Simulation summary

intermetallic Sc$_5$CoPt$_2$In$_2$ [P4/mbm] / r²SCAN / net magnetization 0.00 μ_B/atom
Ag$_2$TcF$_8$ (silver technetium fluoride) [C2/m] / r2SCAN+rVV10 / net magnetization 0.09 μ_B/atom
Sr$_3$LaCo$_2$Ta$_2$O$_{12}$ [Pm] / r2SCAN+U / net magnetization 0.00 μ_B/atom
FrEuMnSe$_3$ (francium europium manganese selenide) [Cmcm] / r2SCAN+rVV10 / net magnetization 1.83 μ_B/atom